First-principles data

La3Th [Pmmm] by r²SCAN => mass per unit volume 7.62 g/cm3, cohesive energy (E_coh) 4.40 eV/atom, DOS at the Fermi level 1.446 per eV per atom
BaPdH3 [Pm-3m] by r²SCAN => mass per unit volume 6.54 g/cm3, energy above the convex hull of competing phases 21 meV/atom, cohesive energy (E_coh) 3.17 eV/atom, DOS at the Fermi level 0.15 per eV per atom
BiTa2Se4 [R-3m] by r2SCAN+D4 => mass per unit volume 9.10 g/cm3, energy above the convex hull of competing phases 16 meV/atom, DOS at the Fermi level 0.45 per eV per atom
LiCd2AsI2 [I-4m2] by r2SCAN+rVV10 => mass per unit volume 4.74 g/cm3, energy above the convex hull of competing phases 26 meV/atom, cohesive energy (E_coh) 2.38 eV/atom
CuZnSb [F-43m] by HSE06 => mass per unit volume 7.06 g/cm3, energy above the convex hull of competing phases 167 meV/atom
KBaTeBr [P3m1] by vdW-DF-cx => mass per unit volume 3.91 g/cm3
Na2ZrS3 [C2/m] by r²SCAN => mass per unit volume 3.07 g/cm3, energy above the convex hull of competing phases -65 meV/atom, cohesive energy (E_coh) 4.50 eV/atom
SrTa2O6 (strontium metatantalate) [Pbam] by r²SCAN => mass per unit volume 7.54 g/cm3, energy above the convex hull of competing phases 25 meV/atom, cohesive energy (E_coh) 7.13 eV/atom
NaBI4 [Cmcm] by r2SCAN+rVV10 => mass per unit volume 4.07 g/cm3, energy above the convex hull of competing phases 79 meV/atom, cohesive energy (E_coh) 2.68 eV/atom
RaHgS2 [Cmc21] by vdW-DF-cx => mass per unit volume 6.80 g/cm3
BeSb2 [P-3m1] by r2SCAN+rVV10 => mass per unit volume 5.43 g/cm3, energy above the convex hull of competing phases 108 meV/atom, cohesive energy (E_coh) 3.05 eV/atom, DOS at the Fermi level 0.16 per eV per atom
Li4NH (lithium nitride hydride) [R-3m] by r²SCAN => mass per unit volume 1.13 g/cm3